Computed values

[r2SCAN meta-GGA] BiFeO4 (I4_1md), (101) surface plane, outermost layer half a plane of O, subsurface Bi, O and BiO2: workfunction = 4.77 eV
[r2SCAN meta-GGA] Ti2C (R-3m), (10-14) surface, ending in Ti2C over Ti2C: workfunction = 3.85 eV
[r2SCAN with HSE06 band edges] Li4Ca2MgSi2N6 (C2/m), Ca vacancy: spectral width of the emission at T = 300 K (e⁻ capture, initial q = +2) = 0.66 eV
[r2SCAN with HSE06 band edges] Al7BN8 (Cm), C_i: ε(+1/0) − E_v = 2.59 eV, E_c − ε(+1/0) = 2.49 eV, ε(0/-1) − E_v = 3.56 eV, E_c − ε(0/-1) = 1.52 eV, ε(-1/-2) − E_v = 3.93 eV, E_c − ε(-1/-2) = 1.16 eV
[r2SCAN with HSE06 band edges] double perovskite Ba2DySbO6, Si_Sb (remark: further charges may be stable): zero-phonon line for electron capture in charge state 0 = 4.21 eV, E_rel (e⁻ capture at q = 0) = 1.22 eV, average phonon energy ⟨ħω⟩ for electron trapping at a defect of charge 0 = 59 meV, Huang–Rhys factor (lower bound) for electron capture in the 0 charge state = 20.7, classical barrier for nonradiative electron capture in the 0 charge state = 1.85 eV, PL band maximum ħω_max for radiative capture of a CBM electron in charge state 0 = 3.00 eV
[r2SCAN meta-GGA] Nb4CoSi (P4/mcc), neutral V_Co, cobalt chemical potential at its upper limit: formation energy = 2.42 eV
[r2SCAN meta-GGA] Co21Ga1.5Ti0.5B6 (Fm-3m), random alloy: energy of mixing = -0.3 meV per atom, regular-solution coefficient of the mixing energy = -0.024 eV per shared site, net spin magnetic moment per atom = 0.90 Bohr magnetons per atom, density = 8.45 g cm⁻³, (V − V_Vegard)/V_Vegard = 0.0 %
[DD-RSH-CAM] In7AlP8 (F-43m), Mg_Al: ε(0/-1) − E_v = 0.06 eV, E_c − ε(0/-1) = 1.68 eV
[r2SCAN+rVV10] Sb1−xBix (x = 0.5) (R-3m), random substitutional alloy: atomic volume = 33.3 Å3/atom
[HSE06 hybrid DFT] I-Cu2WS4 (I-42m), F on S's site: ε(+1/0) − E_v = 1.20 eV, E_c − ε(+1/0) = 1.13 eV
[HSE06 hybrid DFT] Ge5Te4Se (C2/m), (11-1) surface plane, outermost layer half a plane of Se, subsurface Ge, from the bulk band edges: conduction band minimum below the vacuum level = 3.98 eV
[r2SCAN with HSE06 band edges] Ag2AlBS4 (I-4), Ag vacancy, site 2c at 0 0.5 0.25: ε(0/-1) − E_v = 0.18 eV, E_c − ε(0/-1) = 3.05 eV